Simulation summary

CaLiAuAl (Cmc21), on the lattice of CaMgAuAl
functional: DFT (PBEsol)
e-ph coupling constant: 0.351
300 K electron mean free path: 7.020 nm

SrCa4O5 (C2/m), -0.8% biaxial strain in the (001) plane
functional: DFT (PBEsol)
εs: 17

BaSr3O4 (Pm-3m), +2% biaxial strain in the (001) plane, other dimensions held
functional: DFT (PBEsol)
remark: without LO-TO splitting
highest phonon wavenumber at q = 0 (without LO–TO splitting): 293 cm⁻¹

Ba3Au2Cu2As4 (P-3m1)
functional: r2SCAN meta-GGA
density of states within about 0.4 eV of the Fermi energy: 0.420 states/eV per atom

BaSb2O4 (R-3m)
functional: r²SCAN+D3(BJ)
hole effective mass (harmonic mean over directions): 1.604 m₀

Zr3Si (Pm-3n)
functional: r²SCAN+SOC
density of states within about 0.4 eV of the Fermi energy: 1.149 states/eV per atom

K2Ba2BiSb (P-4m2), 1 + 1 superlattice
functional: DFT (PBEsol)
heat of formation: -0.7 eV atom⁻¹

AuGe (P63/mmc)
functional: MACE-MPA-0 (machine-learned potential)
lowest ω_opt(Γ) (< 0 if imaginary): 32.70 cm⁻¹

Mo2PdSi3 (Amm2)
functional: DFT (PBEsol)
volume: 14 Å³ per atom

Ag2InBS4 (I-4), +1% biaxial strain in the (001) plane
functional: QSGW
calculated Eg (direct): 2.879 eV

Cu3Ir4Ge2 (P-3m1)
functional: DFT (PBEsol)
calculated energy band gap: 0.0 eV

ZrTiBr8 (P2)
functional: rVV10
lowest ω_opt(Γ) (< 0 if imaginary): 32.77 cm⁻¹

W3Mo (Fm-3m)
functional: mBEEF
remark: doubtful
density of states within about 0.2 eV of the Fermi energy: 0.460 states/eV per atom

Li2HfCl6 (R-3)
functional: rVV10
remark: without LO-TO splitting
highest phonon wavenumber at q = 0 (without LO–TO splitting): 318 cm⁻¹

Cd3Zn3Te5Se (Cm)
functional: HSE06 hybrid DFT
calculated Eg (direct): 1.480 eV
hole effective mass (harmonic mean over directions): 0.474 m₀

TiB3N4 (Pm)
functional: r2SCAN meta-GGA
volume: 8 Å³ per atom